r²SCAN+rVV10 run on adsorbate-free Mo (110) facet, Ru atom (bonded to 7 C, and to 3 Mo of the surface) of intact adsorbed (benzene)(1,3-cyclohexadiene)ruthenium, adsorbed at an areal density of 0.89/nm² (remark: partly dissociated, with a bond stretched by over 18%) finished: shortest bond length Ru-C = 2.12 Å, longest bond length Ru-C = 2.41 Å, shortest bond length Ru-Mo (to the surface) = 2.61 Å, longest bond length Ru-Mo (to the surface) = 3.03 Å, height above the adsorbate-free surface's top heavy atom = 2.2 Å
r²SCAN with HSE06 band edges run on rhombohedral YOF [R-3m], interstitial H (remark: a lower state may be missing; the host's gap may be too narrow) finished: transition level above valence band (+1/-1) = 3.88 eV, transition level below conduction band (+1/-1) = 2.76 eV
r2SCAN run on hexagonal MoP [P-6m2], freestanding 3.02 nm (0001) film, 19 atomic planes, top and bottom surfaces terminated by phosphorus finished: density of states at the Fermi level = 0.425 states/(eV atom)
r2SCAN run on rutile (TiO2), Al at the Ti position (AlTi), charge -1, atom: Ti with 6 O at 1.92 to 2.06 Å, 3.5 Å from the defect finished: Bader charge of Ti (ground state) = 2.33 e, change in the Bader charge of Ti (from the perfect crystal) = -0.01 e
PBE0-D3(BJ)/SMD//B3LYP-D4 run on the aqueous oxidation of the Si-H bond of Si(GeH3)2(SiH3)-H (a cluster model of SiGe) by HO2⁻, 3 further explicit waters, etchant at 1 mol/L, multistep oxidation (remark: this method missed its lab check) finished: Gibbs energy barrier at 25 °C (largest rise from the reactants or any minimum reached first) = 80.4 kJ/mol, log10 of the Eyring rate per bond in s⁻¹ (25 °C, 1 mol/L of etchant) = -1.3
PBE0-D3(BJ)//ωB97X-D3(BJ) run on gas-phase dissociative electron attachment e⁻ + Ga(NMe2)2 → Ga(NMe2) + NMe2⁻ (remark: not checked against measurements) finished: thermochemical threshold energy at 0 K = 0.60 eV
harmonic transition-state theory on rev-vdW-DF2 run on dehydrogenation of CH3OH* to CH3O* by adsorbed N,N'-dimethylacetamidinate to form the adsorbed amidine on Ir(111), HMe-amd: N,N'-dimethylacetamidine, Me-amd: N,N'-dimethylacetamidinate (remark: this method missed its lab check on barriers) finished: log10 of the forward rate constant in s⁻¹ (200 °C, per site at unit coverages) = 8.0, log10 of the forward rate constant in s⁻¹ (300 °C, per site at unit coverages) = 8.5, log10 of the forward rate constant in s⁻¹ (400 °C, per site at unit coverages) = 9.0
r²SCAN-D4//ωB97X-D3(BJ) run on gas-phase dissociative ionization e⁻ + ReO(OMe) → Re(OMe) + O⁺ + 2 e⁻ (remark: not checked against measurements) finished: thermochemical threshold energy at 0 K = 21.17 eV